Computed values

Formula, Space group, Theory, Result, observed
α-dibismuth triselenide, -, HSE06+D3, calculated band gap 0.58 eV, band gap 0.28 eV (tetradymite type)
C15 Al₂Sc, Fd-3m, MS2, energy of formation -0.49 eV/atom, formation enthalpy -141.6 kJ/mol (reaction calorimetry)